Relaxed structures from a DFT study of a vacancy on an inner site of S in free-standing monolayer TiS3

They can include metastable forms and reference structures, such as a clean host or a free molecule. Learned potentials proposed many of the starting structures, and made any amorphous part.

A slab (S143Ti48), relaxed in rev-vdW-DF2:
191
Lattice="20.3789 0 0 0 19.9702 0 0 0 22" pbc="T T F"
S 3.429 1.455 8.112
S 16.95 1.454 8.113
S 3.429 3.521 8.112
S 16.95 3.52 8.112
S 0 8.51 8.15
S 0 13.5 8.148
S 0 1.457 8.213
S 6.798 1.458 8.159
S 10.189 1.458 8.163
S 13.58 1.457 8.159
S 0 3.52 8.213
S 6.798 3.517 8.159
S 10.189 3.516 8.162
S 13.581 3.517 8.159
S 3.383 6.445 8.173
S 10.189 6.449 8.155
S 13.592 6.45 8.155
S 16.995 6.445 8.172
S 0 6.454 8.173
S 6.787 6.451 8.155
S 3.394 8.501 8.153
S 6.794 8.508 8.158
S 10.19 8.506 8.157
S 13.585 8.507 8.158
S 16.985 8.501 8.153
S 0 11.444 8.151
S 3.399 11.445 8.151
S 6.793 11.445 8.154
S 10.189 11.444 8.154
S 13.585 11.444 8.154
S 16.98 11.444 8.151
S 3.399 13.501 8.151
S 6.794 13.501 8.154
S 10.19 13.5 8.154
S 13.585 13.5 8.154
S 16.98 13.501 8.151
S 0 16.434 8.152
S 3.393 16.445 8.153
S 6.793 16.438 8.158
S 10.189 16.438 8.157
S 13.586 16.437 8.158
S 16.986 16.444 8.153
S 0 18.49 8.171
S 3.384 18.5 8.173
S 6.787 18.495 8.155
S 10.189 18.495 8.155
S 13.592 18.494 8.154
S 16.995 18.5 8.173
Ti 1.801 2.488 9.583
Ti 18.578 2.489 9.583
Ti 1.701 12.473 9.65
Ti 18.679 12.473 9.65
Ti 5.125 2.487 9.657
Ti 8.499 2.487 9.662
Ti 11.88 2.487 9.662
Ti 15.253 2.487 9.657
Ti 1.697 7.491 9.662
Ti 5.098 7.48 9.658
Ti 8.492 7.478 9.657
Ti 11.886 7.477 9.657
Ti 15.281 7.479 9.658
Ti 18.681 7.491 9.661
Ti 5.097 12.473 9.655
Ti 8.492 12.472 9.655
Ti 11.887 12.472 9.655
Ti 15.282 12.472 9.655
Ti 1.697 17.455 9.661
Ti 5.098 17.466 9.659
Ti 8.492 17.467 9.657
Ti 11.887 17.467 9.657
Ti 15.281 17.465 9.658
Ti 18.682 17.455 9.662
S 1.699 9.982 10.547
S 5.094 9.975 10.548
S 8.491 9.973 10.55
S 11.888 9.973 10.55
S 15.285 9.974 10.548
S 18.68 9.982 10.547
S 1.699 14.962 10.547
S 5.094 14.97 10.548
S 8.491 14.971 10.55
S 11.888 14.971 10.55
S 15.285 14.97 10.548
S 18.68 14.963 10.547
S 5.093 0.001 10.551
S 15.285 0 10.55
S 1.676 0.073 10.568
S 18.703 0.076 10.568
S 1.676 4.9 10.568
S 18.702 4.901 10.568
S 5.092 4.974 10.551
S 8.49 4.979 10.554
S 11.888 4.979 10.554
S 15.285 4.973 10.551
S 8.49 19.966 10.554
S 11.888 19.965 10.554
S 3.344 2.487 11.438
S 6.774 2.487 11.449
S 10.189 2.487 11.449
S 13.604 2.487 11.449
S 17.034 2.487 11.438
S 0 7.529 11.442
S 3.389 7.474 11.432
S 6.789 7.477 11.435
S 10.189 7.476 11.436
S 13.59 7.476 11.435
S 16.99 7.474 11.432
S 0 12.473 11.431
S 3.395 12.473 11.431
S 6.794 12.473 11.433
S 10.19 12.472 11.433
S 13.586 12.472 11.432
S 16.984 12.472 11.431
S 0 17.417 11.442
S 3.389 17.472 11.432
S 6.789 17.468 11.436
S 10.19 17.468 11.436
S 13.59 17.468 11.435
S 16.99 17.471 11.432
Ti 3.405 4.995 12.333
Ti 6.794 4.979 12.335
Ti 10.189 4.978 12.336
Ti 13.584 4.978 12.335
Ti 16.973 4.994 12.333
Ti 0 5.177 12.303
Ti 0 9.997 12.331
Ti 3.399 9.98 12.325
Ti 6.794 9.975 12.327
Ti 10.189 9.974 12.328
Ti 13.585 9.975 12.327
Ti 16.98 9.979 12.325
Ti 0.001 14.949 12.331
Ti 3.399 14.967 12.325
Ti 6.795 14.97 12.327
Ti 10.19 14.97 12.329
Ti 13.585 14.97 12.327
Ti 16.981 14.966 12.325
Ti -0.001 19.768 12.304
Ti 3.406 19.95 12.333
Ti 6.794 19.966 12.335
Ti 10.189 19.967 12.336
Ti 13.584 19.966 12.335
Ti 16.972 19.95 12.333
S 1.63 1.018 13.74
S 18.748 1.012 13.747
S 18.751 3.96 13.745
S 5.063 1.014 13.842
S 8.483 1.02 13.842
S 11.896 1.019 13.842
S 15.314 1.014 13.841
S 1.63 3.966 13.75
S 5.064 3.962 13.842
S 8.483 3.956 13.842
S 11.896 3.955 13.842
S 15.315 3.962 13.843
S 5.117 6.017 13.832
S 8.496 6.012 13.83
S 11.882 6.011 13.83
S 15.261 6.018 13.83
S 5.089 8.949 13.828
S 8.489 8.948 13.83
S 11.889 8.947 13.829
S 18.685 8.948 13.813
S 1.693 8.954 13.82
S 15.289 8.95 13.829
S 1.704 11.01 13.834
S 5.096 11.005 13.827
S 8.491 11.004 13.827
S 11.888 11.003 13.828
S 15.282 11.006 13.825
S 18.674 11.004 13.841
S 1.705 13.945 13.844
S 5.097 13.939 13.825
S 8.492 13.941 13.828
S 11.888 13.94 13.827
S 15.283 13.94 13.827
S 18.675 13.938 13.836
S 1.694 16.001 13.81
S 5.09 15.995 13.829
S 8.49 15.998 13.83
S 11.89 15.997 13.83
S 15.29 15.996 13.827
S 18.686 15.994 13.816
S 5.117 18.928 13.831
S 8.496 18.934 13.83
S 11.882 18.933 13.829
S 15.261 18.928 13.832
S 1.737 6.021 13.878
S 18.64 6.014 13.884
S 1.737 18.935 13.888
S 18.64 18.928 13.881
